First-principles data

Compound, Case, Method, Remark, Result
polar orthorhombic ZrO2 (space group 29) with cation-site Ca at 3.12% and compensating O vacancies on 1.56% of the O sublattice, "ε = +1% (biaxial), (001) film, Zr31CaO63 SQS supercell, uniform P reversal, oxygen moving across the cation planes via a Pbcm structure", r²SCAN, not checked against measurements, "switching barrier 149.9 meV per formula unit; energy of the reversed state relative to the start, with the dopants left in place 0.0 meV per formula unit; spontaneous polarization (half the charge switched along c) 68.1 μC/cm²"
α-cristobalite SiO2(101) surface with 4.9 single silanol groups per nm², "surface O atom (bonded to Si; accepting an H bond from N, accepting 2 H bonds from O; 0.3 Å below the adsorbate-free surface's top heavy atom) beside reacted N,N'-dimethylacetamidine (turned into C4H11N2 (with H from the slab, with no bond to the surface)), at a coverage of 0.61/nm²", r2SCAN+rVV10, other products may be lower, bond length O-Si 1.58 Å; shortest hydrogen-bond length from H to its acceptor (accepted from O) 2.09 Å; hydrogen-bond length from H to its acceptor (accepted from N) 1.62 Å
the aqueous equilibrium [Au(H2O)2]⁺ + NH2OH ⇌ [Au(NH2OH)(H2O)]⁺ + H2O, "ligand, in any protonation state: hydroxylamine", PBE0-D3(BJ)/SMD//B3LYP-D4 with 12 explicit outer waters, the same calculation in ωB97M-V/SMD missed its lab check; the method's mean absolute error on like measurements is 2.2 log units, log10 of the binding constant at 25 °C 9.1
low-density a-InGaZnO4 (ρ = 4.75 g/cm³), "In atom (bonded to 5 O; 2.54 Å from the defect) at an O vacancy (charge +2; the missing O was bonded to 2 In and 1 Ga; nearest metals Ga at 1.7 Å, In at 2.5 Å, In at 2.7 Å, Zn at 3.1 Å and In at 3.4 Å)", r²SCAN, "such values missed their lab check, which had only other elements; a learned potential made the glass", quadrupole coupling C_Q of ¹¹⁵In 400 MHz; field-gradient asymmetry η 0.82